{"compound": "VRu3", "space_group": "Pm-3m", "method": "HSE06", "calculated E_gap [eV]": 0.00}